* RuNi(11-20) (R-3m), film thickness 7.9 Å: GGA-PBE mean nearest-neighbour distance 2.492 Å, slab thickness between the outermost nuclei 6.252 Å, shortest interatomic distance 2.473 Å
* rock-salt ZnO (Fm-3m), (001) surface, 4.3 Å film: HSE06@PBE ionization potential (IP) 6.57 eV [expt.: ZnO (P63mc): ionisation energy 7.82 eV (photothreshold)]